First-principles data

formula, space group, method, result
ZrSiS, P4/nmm, linear response in PBEsol, electron-phonon coupling λ 0.12
Ba2Br6Ca, "Immm, #71", DFT-r2SCAN, static dielectric constant 11.3
Ge2LaNiSi, "Imm2, #44", DFT-r2SCAN, formation energy -0.63 eV per atom
BiC2NaO6, "C2/c, #15", DFT-HSE06, magnetic moment 0.00 μB per atom